DFT results

We ran r²SCAN+SOC on NbTiHf₂N₄ (I4̄m2, No. 119) and found that its density of states within about 0.4 eV of the Fermi level is 0.418 states/eV per atom.
We ran PBEsol on SnTi₃N (Cmcm, No. 63) and found that its density of states within about 0.4 eV of the Fermi level is 0.622 states/eV per atom.
When In₂Ni₆N (Fm3̄m, No. 225) is calculated with HSE06, the density of states within about 0.4 eV of the Fermi level is 0.322 states/eV per atom.
We ran LDA on the neutral point defect Vac_Ni in AlNiPdTi (F4̄3m, No. 216) (periodic cell with 32 atoms) and found that its density of states within about 0.4 eV of the Fermi level is 0.794 states/eV per atom.
When HfTiZn2 (Fm-3m) is calculated with MS-B86bl, the density of states within about 0.4 eV of the Fermi level is 0.576 states/eV per atom.
When the neutral point defect Vac_Mg (14-fold site) in PdMg₂ (I4₁/amd, No. 141) (periodic cell with 48 atoms) is calculated with PBEsol, the density of states within about 0.4 eV of the Fermi level is 0.383 states/eV per atom.
We ran PBEsol on Cu₂SbTe₃ (Cc, No. 9) and found that its density of states within about 0.4 eV of the Fermi level is 0.463 states/eV per atom, its shear modulus (Hill average) is 9.67 GPa, its Young's modulus (Hill average) is 26.81 GPa, its Poisson's ratio (Hill average) is 0.386, its longitudinal speed of sound in a polycrystal is 2.854 km/s and its transverse speed of sound in a polycrystal is 1.231 km/s.
When the point defect Co_Rh (5-fold site) in ZnRh₃La₂Si₄ (P4̄m2, No. 115) (1/12 substitution) is calculated with r²SCAN+rVV10, the density of states within about 0.4 eV of the Fermi level is 0.575 states/eV per atom.
When cubic perovskite NbBaO₃ is calculated with HSE03 (remark: doubtful), the density of states within about 0.4 eV of the Fermi level is 0.261 states/eV per atom.
We ran r²SCAN+SOC on Bi substituting for Sn in Y10In3Sn3 (P-62m) (1 in 6) and found that its density of states within about 0.4 eV of the Fermi level is 0.697 states/eV per atom.
We ran r2SCAN on the point defect Pb_Mo in MoW₄ (I4/m, No. 87) (1/5 substitution) and found that its density of states within about 0.4 eV of the Fermi level is 0.441 states/eV per atom.
When Ga substituting for Au (8-fold site) in Y3MnAu5 (R-3) (1 in 20) is calculated with r2SCAN, the density of states within about 0.4 eV of the Fermi level is 0.546 states/eV per atom, the spin polarisation near the Fermi level is -4.62 %, the net spin moment of the cell is 16.69 μB and the largest spin moment on one atom is 4.316 μB.
When the point defect Co_Fe in FeMnSi₂ (P4/mmm, No. 123) (1/8 substitution) is calculated with PBEsol, the density of states within about 0.4 eV of the Fermi level is 0.702 states/eV per atom.
We ran r2SCAN on the point defect Bi_W in W (Im3̄m, No. 229) (1/32 substitution) and found that its density of states within about 0.4 eV of the Fermi level is 0.446 states/eV per atom.
We ran r2SCAN on ZnSc₃O (P6₃/m, No. 176) and found that its density of states within about 0.4 eV of the Fermi level is 0.776 states/eV per atom.
We ran r2SCAN on PdFe₂Nb₈Sb₄ (C2, No. 5) and found that its density of states within about 0.4 eV of the Fermi level is 0.712 states/eV per atom.
When the neutral point defect Vac_C in Ta₃HfC₂ (P6₃/mmc, No. 194) (periodic cell with 48 atoms) is calculated with optPBE-vdW, the density of states within about 0.4 eV of the Fermi level is 0.622 states/eV per atom.
We ran HISS on the neutral point defect In_Al in AlIn₂BSb₄ (P1, No. 1) (periodic cell with 32 atoms) and found that its density of states within about 0.4 eV of the Fermi level is 0.024 states/eV per atom.
We ran HSE06 on the point defect Bi_As in ZrYAs (P4/nmm, No. 129) (1/8 substitution) and found that its density of states within about 0.4 eV of the Fermi level is 0.609 states/eV per atom.
We ran r²SCAN+SOC on Sn₃Ge₄Si₅ (Pm, No. 6) and found that its density of states within about 0.4 eV of the Fermi level is 0.041 states/eV per atom.
We ran TM on the point defect Mo_Ta (site 2 of 2) in Ru₆NbTa₂Ti₃ (P4mm, No. 99) (1/4 substitution) and found that its density of states within about 0.4 eV of the Fermi level is 0.801 states/eV per atom.
We ran rev-vdW-DF2 on the point defect Ga_Ge (5-fold site) in Pd₄La₃Ge₄ (C2/m, No. 12) (1/12 substitution) and found that its density of states within about 0.4 eV of the Fermi level is 0.654 states/eV per atom.
We ran r²SCAN+SOC on the point defect Pb_Bi in BiPd₄Pt (C2/m, No. 12) (1/6 substitution) and found that its density of states within about 0.4 eV of the Fermi level is 0.732 states/eV per atom.
When the neutral point defect Mo_Ta in Mo₅WTa (I4mm, No. 107) (periodic cell with 35 atoms) is calculated with r²SCAN+SOC, the density of states within about 0.4 eV of the Fermi level is 0.473 states/eV per atom.
When hexagonal Laves phase V₂Zr is calculated with BEEF-vdW, the density of states within about 0.4 eV of the Fermi level is 1.673 states/eV per atom.
When Co4Ag5Cu3 (P3m1) is calculated with HSEsol, the density of states within about 0.4 eV of the Fermi level is 0.299 states/eV per atom, the spin polarisation near the Fermi level is -25.85 % and the largest spin moment on one atom is 2.267 μB.
We ran LDA on Ir₂Y₇Te₂ (Imm2, No. 44) and found that its density of states within about 0.4 eV of the Fermi level is 0.840 states/eV per atom.
When NbWAl10 (P312) is calculated with r2SCAN, the density of states within about 0.4 eV of the Fermi level is 0.375 states/eV per atom.
We ran HISS on a neutral Si-on-Ge antisite (site 1 of 4) in GeSiC (P1) (48-atom cell) and found that its density of states within about 0.4 eV of the Fermi level is 0.088 states/eV per atom.
When the point defect Na_Ge in Sc₅Ge₃ (P6₃/mcm, No. 193) (1/12 substitution) is calculated with HSE06, the density of states within about 0.4 eV of the Fermi level is 0.503 states/eV per atom.
We ran HSE06 on NbVSr₂O₆ (C2/m, No. 12) and found that its density of states within about 0.4 eV of the Fermi level is 0.021 states/eV per atom, its spin polarisation near the Fermi level is 99.70 % and its largest spin moment on one atom is 1.512 μB.
When the neutral point defect Sc_Fe in AuFeSc₂ (P4/mmm, No. 123) (periodic cell with 32 atoms) is calculated with BEEF-vdW, the density of states within about 0.4 eV of the Fermi level is 0.697 states/eV per atom.